{"formula": "fluorinated monoclinic HfO₂(001) with 7.6 × 10¹⁴ bridging F atoms/cm²", "case": "Al atom (bonded to 3 Cl, and to O of the surface) of intact adsorbed AlCl3, adsorbate coverage of 0.95 per nm²", "xc": "r2SCAN ΔSCF on r2SCAN+rVV10 geometries", "remark": "not checked against measurements; one of several forms of this termination; the surface is metastable, as it has a lower form", "core-level Al 2p3/2 binding-energy shift (relative to Al bonded to 3 Cl in gaseous AlCl3) [eV]": -1.89, "initial-state part of the Al 2p3/2 shift (relative to Al bonded to 3 Cl in gaseous AlCl3) [eV]": -0.65, "final-state (screening) part of the Al 2p3/2 shift (relative to Al bonded to 3 Cl in gaseous AlCl3) [eV]": -1.24}
{"formula": "Cl-terminated α-cristobalite SiO₂(101) (4.9 Cl/nm²)", "case": "Al atom (in CH3AlCl; bonded to C and Cl, and to 2 Cl of the surface) of reacted AlMe2Cl (split into CH3AlCl2 (with Cl from the slab, on Cl) and CH3 (on Si)), adsorbate coverage of 0.61 per nm²", "xc": "PBEsol ΔSCF on r2SCAN+rVV10 geometries", "remark": "not checked against measurements; other products may be lower", "core-level Al 2p3/2 binding-energy shift (relative to Al bonded to 2 C and Cl in gaseous AlMe2Cl) [eV]": -0.35}
{"formula": "bare alpha-Al₂O₃ (11̄02)", "case": "surface Al atom (bonded to 5 O, and to S of the adsorbate; level with the adsorbate-free surface's top heavy atom) beside reacted H2S (split into SH (on Al) and H (on O)), adsorbate coverage of 0.82 per nm²", "xc": "PBEsol ΔSCF on r2SCAN+rVV10 geometries", "remark": "its lab check passed, but had no case like this; other products may be lower", "core-level Al 2p3/2 binding-energy shift (relative to the substrate's own line) [eV]": -0.15}
{"formula": "AlN(0001), with three F for every four top Al atoms", "case": "surface Al atom (bonded to F and 3 N; 1.7 Å below the adsorbate-free surface's top heavy atom) beside reacted SiMe3Cl (split into C3H9Si (on F) and Cl (on Al)), coverage 1.00 per nm²", "xc": "HSE06 ΔSCF on r2SCAN+rVV10 geometries", "remark": "its lab check passed, but had no case like this; the slab has an unscreened polarization field; the slab's own field lowers the top's lines by roughly 0.55 eV against the substrate's; other products may be lower", "core-level Al 2p3/2 binding-energy shift (relative to the substrate's own line) [eV]": -0.39}
{"formula": "bare, unpassivated (100) TiN", "case": "Al atom (in CH3Al; bonded to C, and to N of the surface) of the adsorbed product of the step AlMe2* → AlMe* + Me* (earlier: AlMe3 monomer dissociates at its bond to Me), adsorbate coverage of 0.86 per nm²", "xc": "r2SCAN ΔSCF on r2SCAN+rVV10 geometries", "remark": "not checked against measurements; the program warned about the relaxation's electronic state; the product may have lower forms", "core-level Al 2p3/2 binding-energy shift (relative to Al bonded to 3 C in gaseous AlMe3, after adding the adsorbate-free surface's work function) [eV]": -4.35, "initial-state part of the Al 2p3/2 shift (relative to Al bonded to 3 C in gaseous AlMe3, after adding the adsorbate-free surface's work function) [eV]": -0.54, "final-state (screening) part of the Al 2p3/2 shift (relative to Al bonded to 3 C in gaseous AlMe3, after adding the adsorbate-free surface's work function) [eV]": -3.81}
{"formula": "gaseous aluminium monochloride (AlCl)", "case": "Al atom (bonded to Cl), single molecule in vacuum", "xc": "all-electron r2SCAN ΔSCF on r2SCAN+rVV10 geometries", "remark": "its lab check passed, but lacked some of these elements", "core-level Al 2p3/2 binding-energy shift (relative to Al bonded to 3 Cl in gaseous AlCl3) [eV]": -0.80}
{"formula": "hydroxylated hexagonal La2O3(0001), with 10.0 OH per nm²", "case": "Al atom (in C3H7AlO; bonded to O, and to 3 O of the surface) of the adsorbed product of the step O-H* + O-AlMe(OiPr)* → (O)2Al(OiPr)* + CH4 (earlier: AlMe2(OiPr) monomer binds at O-H and loses Me as CH4), coverage 0.83 per nm²", "xc": "PBEsol ΔSCF on r2SCAN+rVV10 geometries", "remark": "not checked against measurements; one of several forms of this termination; the surface is metastable, as it has a lower form; the product may have lower forms; a little less sure, as it converged slowly", "core-level Al 2p3/2 binding-energy shift (relative to Al bonded to O and 2 C in gaseous AlMe2(OiPr)) [eV]": -2.91}
{"formula": "F-covered Si(100)-p(2×1) with all dimers doubly occupied (one F per dimer Si)", "case": "Al atom (bonded to 3 Cl, and to F of the surface) of intact adsorbed AlCl3, adsorbate coverage of 0.85 per nm²", "xc": "HSE06 ΔSCF on r2SCAN+rVV10 geometries", "remark": "not checked against measurements; at best metastable, as a reacted form is lower", "core-level Al 2p3/2 binding-energy shift (relative to Al bonded to 3 Cl in gaseous AlCl3) [eV]": -1.26}